Calculated properties

(2×1) Si(100) with one hydrogen atom chemisorbed on each atom of the surface dimers, etch step (*Si)SiBr3 + Br2(g) → *SiBr + SiBr4(g) (Br2 breaking the last Si-Si back bond; once the site has reacted with 2 HBr), 1.18 nm² cell by r²SCAN+rVV10 (remark: its k-points omit Γ, so the gap may be too wide) -> position of the slab's highest filled level prior to reaction, with the vacuum level set to zero -5.54 eV, E_LUMO − E_vac of the slab before reaction -3.74 eV
a-SiO2 surface at a coverage of 4.1 F nm⁻², etch step (*O)2SiF2 + HF(g) + H2O(g) → (*O)SiF3 + *OH + H2O(g) (HF breaking the Si-O back bond, with H2O as the proton's relay; once the site has reacted with 1 HF), at the Si that starts bonded to F at 1.56, F at 1.57, O at 1.60 and O at 1.60 Å, whose 1.60 Å bond breaks, 1.45 nm² cell by r²SCAN+rVV10 (remark: one edge is a state of the slab's back; one patch of a glass that a learned potential made; one site of one small amorphous model; the surface is metastable, as it has a lower form) -> position of the slab's highest filled level prior to reaction, with the vacuum level set to zero -8.84 eV, E_LUMO − E_vac of the slab before reaction -2.33 eV, highest occupied orbital energy ε_HOMO of the slab relative to E_vac (post-step, any volatile product removed) -8.70 eV, lowest unoccupied orbital energy ε_LUMO of the slab relative to E_vac (post-step, any volatile product removed) -2.14 eV
hydroxylated α-Al2O3(0001) slab carrying 15.3 bridging OH groups per square nanometre, reaction O-H* + O-Ta(NMe2)4* → (O)2Ta(NMe2)3* + HNMe2 (later ligand exchange; following O-H* + Ta(NMe2)5 → O-Ta(NMe2)4* + HNMe2; the grafted Ta is bonded to one O of the surface), 1.37 nm² cell by r²SCAN+rVV10 -> highest occupied orbital energy E_HOMO of the reacted slab (vacuum level at zero, any gaseous product desorbed) -4.64 eV, lowest unoccupied eigenvalue of the final-state slab (E_vac = 0, any gas-phase product removed) -1.23 eV, change in outward dipole moment per cell from the pre-reaction to the post-reaction surface (any gaseous product removed) -0.11 e Å
(2×1) Si0.5Ge0.5(100) with one hydrogen atom chemisorbed on each atom of the surface dimers, etch step H(g) → H (on the site's neighbour Si), with the surface's Ge-Si parted (the first reaction of H• near the Si-Si back bond of (*GeH)(*Si)2SiH), near the site: one Si that starts bonded to Si at 2.35, Ge at 2.38, Ge at 2.40 and Ge at 2.41 Å, 1.22 nm² cell by r²SCAN+rVV10 (remark: its k-points omit Γ, so the gap may be too wide; one random arrangement of the alloy) -> position of the slab's highest filled level prior to reaction, with the vacuum level set to zero -5.06 eV, E_LUMO − E_vac of the slab before reaction -3.38 eV